Calculated properties

trigonal TiSi3C3Sn (P3m1) | PET-OMat-S (machine-learned potential) (remark: doubtful: it includes the strain energy of another functional's geometry) | formation energy from the elements 0.02 eV per atom
WC-type MoN | PBE+D3(BJ) | formation energy from the elements -0.43 eV per atom [observed: MoN (phase not stated): formation enthalpy -17 kcal/mol]
BaSrHfTiO6 (Pmm2) | LDA (remark: doubtful: it includes the strain energy of another functional's geometry) | formation energy from the elements -3.61 eV per atom
orthorhombic MnNiAgO4 (Imma) | PBE+U | formation energy from the elements -1.24 eV per atom
tetragonal WO3 (P-421m) | LDA | formation energy from the elements -2.46 eV per atom [observed: WO3 (yellow, P21/c): formation enthalpy -200.8 kcal/mol (298 K)]
rhombohedral AlPN2 (R3m) | LDA | formation energy from the elements -0.51 eV per atom
monoclinic ordered AlP0.375As0.625 (P2) | LAK (remark: doubtful: it includes the strain energy of another functional's geometry) | formation energy from the elements -0.64 eV per atom
Co2PtSi6 (I4/mmm) | PBE | formation energy from the elements -0.47 eV per atom
tetragonal TaLuO4 (P-4m2) | LAK (remark: doubtful: it includes the strain energy of another functional's geometry) | formation energy from the elements -3.49 eV per atom
orthorhombic BiSn2ScO6 (Imm2) | PBE | formation energy from the elements -1.57 eV per atom
rhombohedral NbTiO4 (R-3m) | PBEsol | formation energy from the elements -2.73 eV per atom
trigonal AlSc2Y3N6 (P3m1) | MACE-MPA-0 (machine-learned potential) | formation energy from the elements -1.61 eV per atom
rhombohedral YPr (R-3m) | r2SCAN (remark: not the ground state; doubtful: it includes the strain energy of another functional's geometry) | formation energy from the elements 0.02 eV per atom
orthorhombic Nb2TaC3 (Cmmm) | PBEsol | formation energy from the elements -0.66 eV per atom
PdNiSn2 (Pmc21) | LDA (remark: doubtful: it includes the strain energy of another functional's geometry) | formation energy from the elements -0.39 eV per atom
Ca3PbF8 (P4/mmm) | PBE | formation energy from the elements -3.52 eV per atom
NaCrTeS4 (P2/m) | PBEsol (remark: doubtful: it includes the strain energy of another functional's geometry) | formation energy from the elements -0.50 eV per atom
rhombohedral IrGdSr2O6 (R-3) | PBE+U | formation energy from the elements -2.73 eV per atom
hexagonal KAs4O6Cl (P6/mmm) | PBEsol (remark: doubtful: it includes the strain energy of another functional's geometry) | formation energy from the elements -1.35 eV per atom
In2ZnGe (Cmcm) | PBE | formation energy from the elements 0.12 eV per atom
BaPbH6 (R-3m) | WC (remark: doubtful: it includes the strain energy of another functional's geometry) | formation energy from the elements 0.13 eV per atom
hexagonal NbHfB4 (P6/mmm) | LDA | formation energy from the elements -0.95 eV per atom
SnMoTe4 (P2/m) | r2SCAN+rVV10 (remark: doubtful: it includes the strain energy of another functional's geometry) | formation energy from the elements -0.10 eV per atom
half-Heusler SnAuMg | PBEsol+SOC | formation energy from the elements -0.49 eV per atom
orthorhombic TaYCa2F12 (C222) | BLYP (remark: doubtful: it includes the strain energy of another functional's geometry) | formation energy from the elements -3.82 eV per atom
tetragonal MnCs3Br5 (I4/mcm) | PBEsol | formation energy from the elements -1.60 eV per atom
trigonal SnZrS2Se2 (P-3m1) | MACE-MPA-0 (machine-learned potential) (remark: doubtful: it includes the strain energy of another functional's geometry) | formation energy from the elements -0.90 eV per atom
hexagonal ordered W0.5Mo0.5STe (P-6m2) | r2SCAN (remark: doubtful: it includes the strain energy of another functional's geometry) | formation energy from the elements -0.51 eV per atom
trigonal AlSbNP (P3m1) | PBE+D3(BJ) | formation energy from the elements -0.17 eV per atom
monoclinic ordered NiSi0.75Ge0.25 (Pm) | LDA (remark: doubtful: it includes the strain energy of another functional's geometry) | formation energy from the elements -0.54 eV per atom
monoclinic Cr2CoAs2O10 (P21/c) | PBE+U | formation energy from the elements -1.75 eV per atom
rhombohedral ordered ZnIn0.5Al1.5O4 (R-3m) | PBE (remark: doubtful: it includes the strain energy of another functional's geometry) | formation energy from the elements -2.40 eV per atom